Simulation summary

Calculations on Li2HgGeO4 [I-42m, #121] with DFT (r2SCAN) yield a crystallographic density Dx of 6.20 g/cm³ and a cohesive energy (E_coh) of 4.04 eV per atom. With DFT (r2SCAN), we obtain for Rb2BeSiO4 [F-43m, #216] a net magnetic moment μ of 0.00 Bohr magnetons per atom. Calculations on PtF2 [P42/mnm] with hybrid DFT (HSE06) yield a calculated energy gap of 3.62 eV. Calculations on Li3Zn2SbO6 [C2/m] with DFT (r2SCAN) yield a formation energy from the elements of -1.88 eV per atom. Calculations on lithium zinc germanide (LiZnGe) [P-6m2, #187] with DFT (r2SCAN) yield an e-ph-limited resistivity at room temperature, minimised over current direction of 13.99 uOhm cm, a ρ_max/ρ_min over crystal directions of 3.76, a phonon-limited resistivity at 77 K from the Ziman formula (r2SCAN) of 2.84 uOhm cm, a phonon-limited (1/ρ)(dρ/dT) at room temperature from r2SCAN of 0.367 % per K, a τ_Drude (300 K, r2SCAN) of 16.1 fs and a r2SCAN plasma frequency of 4.06 eV. Calculations on intermetallic NiGa [P6/mmm, #191] with DFT (r2SCAN) yield an e-ph-limited resistivity at room temperature, minimised over current direction of 2.88 uOhm cm, a ρ_max/ρ_min over crystal directions of 8.87, a phonon-limited resistivity at 77 K from the Ziman formula (r2SCAN) of 0.99 uOhm cm, a phonon-limited (1/ρ)(dρ/dT) at room temperature from r2SCAN of 0.37 % per K, a τ_Drude (300 K, r2SCAN) of 22.1 fs and a r2SCAN plasma frequency of 5.61 eV. With DFT (PBEsol), we obtain for Ca2Ti2P2H [I4/mmm, #139] an ωln of 26.6 meV and an electron–phonon coupling constant times mean square phonon energy of 309 meV². With DFT (r2SCAN), we obtain for Bi2(IO3)3(IO4) [P212121, #19] a clamped-ion dielectric permittivity ε(∞) of 4.50, a min ω_opt(Γ) of 29 cm^-1, a maximum phonon frequency ω_max at Γ (with NAC) of 818 cm^-1 and a mean polar phonon frequency of 71 cm^-1. With r²SCAN+rVV10, we obtain for potassium lithium telluride (KLiTe) [P4/nmm, #129] (remark: without LO-TO splitting) a highest-frequency Γ mode without LO–TO splitting of 337 cm^-1. With phonons alone in r²SCAN, at 300 K, we obtain for Y3AlO [Pm-3m] an electron MFP at room temperature from r²SCAN of 5.0 nm. Calculations on zirconium nitride (Zr2N) [I41/amd, #141] with DFT (r2SCAN) yield a formation energy from the elements of -1.37 eV per atom. With DFT (r2SCAN), we obtain for Pd2In3 [P-3m1] a mean atomic volume of 20.0 Å3/atom. Calculations on potassium zirconium molybdenum oxide (K2ZrMoO6) [Fm-3m, #225] with DFT (r2SCAN) yield a formation energy from the elements of -2.64 eV per atom. With DFT (r2SCAN), we obtain for Mg2Ga2Se2S3 [P-3m1, #164] an optical dielectric constant calculated with r2SCAN of 5.60. With r²SCAN+rVV10, we obtain for lithium beryllium telluride (Li2Be3Te4) [P-4m2, #115] a formation energy from the elements of -0.60 eV per atom. With r²SCAN+rVV10, we obtain for Ta4PTe4 [P4/mcc, #124] a net magnetic moment μ of 0.00 Bohr magnetons per atom. With a calculation of effective masses (r²SCAN on HSE06's structure, without spin-orbit coupling), we obtain for LaSnSbO6 [P312, #149] an average hole effective mass of 4.27 m_e, a conduction-band density of states effective mass of 0.47 m_e, a m*e along the lightest axis of 0.44 m_e, an effective electron mass mn* in the direction of largest mass of 0.55 m_e, an energy separation to the next conduction band at the CBM of 1.49 eV and a hole density-of-states effective mass of 14.13 m_e. Calculations on calcium palladium iodide (CaPd2I6) [C2/m, #12] with hybrid DFT (HSE06) yield a calculated direct gap Eg^dir of 1.18 eV. Calculations on ordered Na0.5Li0.5BeF3 [C2/c, #15] (gap: G0W0, wavelength: 157, thickness: 500) with r²SCAN with independent particles and G0W0's gap, where absorption reaches 1 per μm yield an absorption onset (α = 1 μm⁻¹) of 13.42 eV. Calculations on KCN2H [Cm, #8] with hybrid DFT (HSE06) yield a calculated direct gap Eg^dir of 5.16 eV. Calculations on palladium platinum telluride (PdPtTe3) [R-3m, #166] with r²SCAN, from the optical spectrum yield an intraband plasma frequency of 4.01 eV. Calculations on IrI2Cl [C2/m, #12] with r²SCAN with spin-orbit coupling yield a r2SCAN spin splitting at the valence band maximum of 0.000 meV, an αR (VBM, r2SCAN) of 0.00 eV Å, a r2SCAN spin splitting at the conduction band minimum of 0.000 meV, a Rashba coupling strength αR at the bottom of the conduction band in r2SCAN of 0.00 eV Å and a r2SCAN VBM valley splitting of 0.000 meV. With DFT (r2SCAN), we obtain for weberite-type Sm3TaO7 [C2221, #20] a compression modulus of 145 GPa. With r²SCAN+rVV10, we obtain for LaPS4 [Pnnm, #58] a mean atomic volume of 24.3 Å3/atom. Calculations on K2SbO2(PO4) [Cmcm, #63] with DFT (r2SCAN) yield a calculated direct gap Eg^dir of 3.53 eV. Calculations on intermetallic Na2Ra [P63/mmc, #194] with DFT (r2SCAN) yield a formation energy from the elements of -0.02 eV per atom. With r²SCAN+rVV10, averaged at 300 K, we obtain for magnesium manganese arsenide (MgMn2As2) [P-3m1, #164] an average hole effective mass of 0.68 m_e. With r²SCAN+rVV10, we obtain for Co2AsTe2 [P63/mmc, #194] a crystallographic density Dx of 7.86 g/cm³, a signed distance to the hull of all other phases (positive above) of 43 meV per atom, a cohesive energy (E_coh) of 3.78 eV per atom and a Fermi-level density of states of 0.47 per eV per atom. With DFT (r2SCAN), we obtain for SrB2S4 [Cc, #9] a formation energy from the elements of -1.09 eV per atom. Calculations on ordered K0.5Li0.5Br [Fd-3m, #227] with G0W0 with the Bethe-Salpeter equation (from r²SCAN) yield a calculated optical bandgap at the G0W0/BSE level of 6.63 eV, a G0W0-BSE energy of the first direct exciton of 6.63 eV and a calculated exciton binding energy included in the optical gap of 0.67 eV. Calculations on NbO(PO4) [P4/n] with DFT (r2SCAN) yield a clamped-ion dielectric permittivity ε(∞) of 3.81, a wavenumber of the softest optical phonon of 69 cm^-1, a maximum phonon frequency ω_max at Γ (with NAC) of 1227 cm^-1 and a 1/ε∞ − 1/ε_0 of 0.172. With r²SCAN+rVV10, we obtain for calcium lead fluoride (CaPbF4) [I41/amd, #141] a mean atomic volume of 15.1 Å3/atom.